Simulation summary

Within r2SCAN + spin-orbit coupling, Tc$_2$RaO$_8$ (space group C2/m, monoclinic) is found to have a r2SCAN band gap with spin-orbit coupling of 3.62 eV. Ni3Sn (space group P63/mmc) was studied in r²SCAN, where its principal EFG component V$_{zz}$ at the Ni site equals 0.72 ×10²¹ V/m², its asymmetry parameter η of the Ni EFG tensor equals 0.12, its magnitude of the Ni quadrupole coupling constant equals 2.81 MHz, its highest Ni NQR frequency equals 1.41 MHz, its principal EFG component V$_{zz}$ at the Sn site equals -1.38 ×10²¹ V/m² and its asymmetry parameter η of the Sn EFG tensor equals 0.00. Within r²SCAN, Pt$_2$Ni$_8$Sb (space group C2/m, monoclinic) is found to have a computed energy band gap of 0.0 eV. Within r²SCAN, PuPtCd$_2$O$_6$ (space group C2/m, monoclinic) is found to have a mean atomic volume of 14 Å3/atom. Within r²SCAN, NiCu5 (space group Amm2) is found to have an absorptive part ε$_2$ of the interband dielectric function averaged from 800 to 2500 nm of 32. Within r²SCAN, In$_2$Pt$_9$Sb (space group P4/mmm, tetragonal) is found to have a Pt–In nearest-neighbor distance of 2.82 Å, a Pt–Pt nearest-neighbor distance of 2.84 Å and a Pt–Sb nearest-neighbor distance of 2.84 Å. Within r²SCAN, SnZn$_3$Mg$_2$ (space group P6$_3$/mmc, hexagonal) is found to have a magnitude of the Zn quadrupole coupling constant of 22.4 MHz, a highest Zn NQR frequency of 6.67 MHz, a principal EFG component V$_{zz}$ at the Sn site of 18.3 ×10²¹ V/m² and an asymmetry parameter η of the Sn EFG tensor of 0.00. Within r²SCAN, SrIr2Al10 (space group Cmcm) is found to have a Sr 4d contribution to N(E$_F$) in states per eV per Sr atom of 0.16, an Ir 5d contribution to N(E$_F$) in states per eV per Ir atom of 0.15 and an Al 3p contribution to N(E$_F$) in states per eV per Al atom of 0.098. Within r2SCAN+U, MnMgSiO$_5$ (space group P-1, triclinic) is found to have a C$_{24}$ of 26.3 GPa, a C$_{25}$ of 9.7 GPa, a C$_{26}$ of -39.4 GPa, a C$_{34}$ of -11.1 GPa, a C$_{35}$ of 16.2 GPa and a C$_{36}$ of -21.5 GPa. Sn$_4$Pd$_2$Sb (space group R-3m, rhombohedral) was studied in r²SCAN, where its mean atomic volume equals 24 Å3/atom. Fr2YbF4 (space group I4/mmm) was studied in r²SCAN, where its Yb 5d contribution to N(E$_F$) in states per eV per Yb atom equals 0.005, its Yb 4f contribution to N(E$_F$) in states per eV per Yb atom equals 3.66 and its F 2p contribution to N(E$_F$) in states per eV per F atom equals 0.009. Within r²SCAN, CdPtGd$_4$ (space group F-43m, cubic) is found to have an E$_f$ of -0.6 eV atom⁻¹. Zn$_2$Ag$_2$Ba$_3$Sb$_4$ (space group P-3m1, trigonal) was studied in r2SCAN+rVV10, where its mean Bader charge on barium atoms equals 1.32 e, its mean Bader charge on silver atoms equals -0.37 e, its mean Bader charge on zinc atoms equals 0.34 e and its mean Bader charge on antimony atoms equals -0.97 e. MoMnAlC (space group P-3m1) was studied in r²SCAN, where its bulk modulus B$_0$ equals 170 GPa. AuLaBaO$_3$ (space group Cmcm, orthorhombic) was studied in r²SCAN, where its formation energy relative to the convex hull equals 70 meV atom⁻¹, its atomization energy per atom equals 5.50 eV atom⁻¹, its crystallographic density D$_x$ equals 7.07 g/cm3 and its formation energy E$_f$ calculated with spin–orbit coupling (SOC) equals -2.513 eV atom⁻¹. Within r²SCAN, CuTaHf (space group P4/nmm, tetragonal) is found to have a Cu–Cu nearest-neighbor distance of 2.67 Å, a Hf–Cu nearest-neighbor distance of 2.73 Å and a Ta–Ta nearest-neighbor distance of 2.80 Å. AlPtMgLa (space group Cmc2$_1$, orthorhombic) was studied in r²SCAN, where its mean atomic volume equals 22 Å3/atom. Cs2TlCd2Br7 (space group I4/mmm) was studied in r2SCAN+rVV10, where its effective mass of holes in the a–b plane equals 2.3 m₀. ZnCaNa$_2$As$_2$ (space group Pmc2$_1$, orthorhombic) was studied in r²SCAN, where its average atomic basin volume of sodium from Bader analysis equals 10.2 Å^3, its average atomic basin volume of calcium from Bader analysis equals 14.1 Å^3, its average atomic basin volume of zinc from Bader analysis equals 17.4 Å^3 and its average atomic basin volume of arsenic from Bader analysis equals 39.7 Å^3. Within r²SCAN, Ta$_3$Sb (space group P4/mmm, tetragonal) is found to have a total DOS at the Fermi energy calculated with SOC of 0.43 per eV per atom. Within HSE, AuCs$_2$IF$_8$ (space group Immm, orthorhombic) is found to have a computed energy band gap of 3.3 eV. Within r2SCAN+U, Ba(VO)2(HSeO3)2(SeO3)2 (space group P21/c) is found to have a formation energy relative to the convex hull of 0.0 meV atom⁻¹ and a crystallographic density D$_x$ of 4.27 g/cm3. Within r²SCAN, CdNi$_4$Dy (space group F-43m, cubic) is found to have an E$_f$ of -0.3 eV atom⁻¹. IrRu$_5$W$_2$ (space group I4/mmm, tetragonal) was studied in r²SCAN, where its W 5d contribution to N(E$_F$) in states per eV per W atom equals 0.30, its Ru 4d contribution to N(E$_F$) in states per eV per Ru atom equals 0.82 and its Ir 5d contribution to N(E$_F$) in states per eV per Ir atom equals 0.44.